First-principles data

KNi₃TeO₈ [R3̄], double counting: following, kelvin: 600 by PBEsol+DMFT at 600 K, paramagnetic -> gap of the paramagnet by DMFT 0.5 eV, paramagnet's largest lasting local moment along one axis by DMFT 1.0 μB, largest instantaneous local moment along one axis by DMFT 1.37 μB
Mg₂MnO₃ [P3̄m1], double counting: following, kelvin: 600 by PBEsol+DMFT at 600 K, paramagnetic -> gap of the paramagnet by DMFT 4.5 eV, paramagnet's largest lasting local moment along one axis by DMFT 4.8 μB, largest instantaneous local moment along one axis by DMFT 4.85 μB
Mn3O5 [P2/c], double counting: following, kelvin: 600 by PBEsol+DMFT at 600 K, paramagnetic -> gap of the paramagnet by DMFT 0.7 eV, paramagnet's largest lasting local moment along one axis by DMFT 3.9 μB, largest instantaneous local moment along one axis by DMFT 3.98 μB
K₂RhS₂ [Immm], double counting: following, kelvin: 600 by PBEsol+DMFT at 600 K, paramagnetic -> gap of the paramagnet by DMFT 0.0 eV, mass enhancement by DMFT 1.7, electronic heat capacity coefficient γ by DMFT, per formula unit 10.8 mJ/(mol K²), paramagnet's largest lasting local moment along one axis by DMFT 0.4 μB, largest instantaneous local moment along one axis by DMFT 1.22 μB
BaLaMnMoO6 [R3], double counting: following, kelvin: 600 by PBEsol+DMFT at 600 K, paramagnetic -> gap of the paramagnet by DMFT 0.0 eV, paramagnet's largest lasting local moment along one axis by DMFT 4.8 μB, largest instantaneous local moment along one axis by DMFT 4.80 μB